Computed values

LDA predicts that MgPbCdCuTe4 (P2/m) has a density of states within about 0.2 eV of the Fermi level of 0.458 states/eV per atom.